Computed values

Lu2CBi in P6_3/mmc by r2SCAN, harmonic → min. optical phonon freq. at Γ (DFT-r2SCAN, neg. if imag.) 35 cm⁻¹, r2SCAN wavenumber of the highest optical mode at Γ excluding the non-analytical term 495 cm⁻¹, ω_min at cell-doubling q-points (r2SCAN, negative if imaginary) 21 cm⁻¹, max. imag. phonon freq. (r2SCAN, listed as negative, 0 if none) 0 cm⁻¹, ω_max (r2SCAN) 532 cm⁻¹, r2SCAN phonon frequency averaged over all modes 190 cm⁻¹
InGeS in R-3m by vdW-DF3-opt2 → D_calc 4.74 g/cm3, energy relative to competing phases 23 meV/atom, DOS at EF 0.00 per eV per atom
α-magnesium pyrovanadate by r2SCAN+U → K0 102 GPa
Y3Ni4Ga4 in Immm by r²SCAN → shear modulus 38 GPa, Young modulus 101 GPa